Calculated properties

A sheet of ordered W0.5Mo0.5Te2 [Cm] (layer count 1) was studied in PBE+D3(BJ), where its E_vac − E_CBM equals 3.58 eV.

Within LDA, the (100) surface of HfSnO4 [Cmmm] (6.7 Å film) is found to have an E_vac − E_CBM of 6.18 eV.

Within SevenNet-0 (machine-learned potential), ordered Cd0.25Zn0.75O [Cm] is found to have a lowest optical-branch frequency at the BZ center (negative for an imaginary mode) of 67.31 cm-1.

A neutral indium-site vacancy in HgAlInS2Se2 [C2] (vs. pure elements, 35 atoms/cell) was studied in r²SCAN+D3(BJ) (remark: doubtful: it includes the strain energy of another functional's geometry), where its formation enthalpy equals 4.07 eV.